First-principles data

| Compound | Case | Method | Remark | d<sub>min</sub>(Ni-Al) [Å] | Dilation normal to the GB plane relative to the clean GB [Å] |
|---|---|---|---|---|---|
| Ni impurity in a Σ3 [1-10](112) symmetric tilt boundary of FCC Al | interstitial solute, areal density 2.56 nm⁻² | r2SCAN meta-GGA | the solute changed the boundary's structure | 2.35 | 0.09 |